First-principles data

At the r2SCAN+rVV10 level, Hf2Au in I4/mmm shows a ρ of 15.29 g/cm3, an E_compound − E_competing phases of -65 meV atom⁻¹, a cohesive energy per atom of 6.19 eV per atom and a DOS at EF of 0.28 per eV per atom.
According to r2SCAN, the (110) surface of MgAu9 in P2/m has a work function of 5.12 eV.
At the r2SCAN level, GaAs doped to 10^19.6 cm⁻³ with zinc, grown at 475 °C in 10^−1 bar of hydrogen with the anion chemical potential a fraction 0.7 of the way from the anion-poor to the anion-rich limit, and subsequently annealed at 475 °C shows a decimal logarithm of the hole number density per cubic centimetre of 19.60, an acceptor energy level of 0.0222 eV, a log10 of the compensating charge concentration in cm⁻³ of 12.12 and a supersaturation of the dopant of -0.263 eV.
According to the study of a defect (r2SCAN, against HSE06's band edges, with one trapped carrier's self-interaction removed), Nb on the W site in W5Rh3Bi3O24 in P1 has an E_peak of the acceptor emission of 1.46 eV and a classical barrier for nonradiative carrier capture of 1.25 eV.